DFT results

According to PET-OMat-S (machine-learned potential), C1 N1 Nb1 Ti1 (I-4m2, #119) has a volume per atom of 11 Å³ per atom. According to PET-OMat-S (machine-learned potential), ZnCd3S2Se2 (Fmm2) has a volume per atom of 26 Å³ per atom. According to PET-OMat-S (machine-learned potential), vacancy-ordered double perovskite Cs2SnBr6 has a volume per atom of 40 Å³ per atom. At the MACE-MPA-0 (machine-learned potential) level, Cd2 S1 Se2 Zn1 (I-4m2, #119) shows a volume per atom of 27 Å³ per atom. According to SevenNet-0 (machine-learned potential), Co1 Cu1 (P63/mmc, #194) has a volume per atom of 11 Å³ per atom. According to PBE, La4 N2 S3 (Pnnm, #58) has a volume per atom of 24 Å³ per atom. According to SevenNet-l3i5 (machine-learned potential), Cd2 Cl1 P1 (R3m, #160) has a volume per atom of 30 Å³ per atom. According to r2SCAN, Co3 Fe2 Ni3 (Pmmm, #47) has a volume per atom of 11 Å³ per atom. According to PET-MAD-S 1.6 (machine-learned potential), CsK3Se6 (Cm) has a volume per atom of 33 Å³ per atom. According to PET-OMat-S (machine-learned potential), Al1 Ni1 Zr1 (P-62m, #189) has a volume per atom of 16 Å³ per atom. At the PBE level, Al1 As2 Ga2 P1 (P3m1, #156) shows a volume per atom of 23 Å³ per atom. At the MACE-MPA-0 (machine-learned potential) level, La1 Nb1 O8 Ta1 Y1 (C2, #5) shows a volume per atom of 13 Å³ per atom.